r²SCAN gives Pb2ZrTiO6 (space group Pmm2) (-0.5% biaxial strain in the (001) plane) (remark: doubtful) a hole mass (harmonic mean over directions) of 0.552 m_e.